DFT results

[isotropic Eliashberg theory in r²SCAN] Al4Se3S2 (C2/m, #12): Tc (isotropic Migdal–Eliashberg) = 0.2 K
[isotropic Eliashberg theory in r²SCAN] NbMoC (Fdd2): Tc (isotropic Migdal–Eliashberg) = 1.4 K
[isotropic Eliashberg theory in r²SCAN] Na3Ag3Ga8 (Immm): Tc (isotropic Migdal–Eliashberg) = 1.0 K
[isotropic Eliashberg theory in r²SCAN] La4P3Br (Cmmm, #65): Tc (isotropic Migdal–Eliashberg) = 0.0 K